AgInCl3Br (P1)
functional: r2SCAN+D3(BJ)-ATM
remark: doubtful: it includes the strain energy of another functional's geometry
E_form: -1.07 eV per atom

YZn4Ag (F-43m)
functional: r2SCAN
E_form: -0.21 eV per atom

V3Pd2 (I4/mmm)
functional: revTPSS
E_form: -0.21 eV per atom

BSe (P63mc)
functional: optPBE-vdW
E_form: 0.75 eV per atom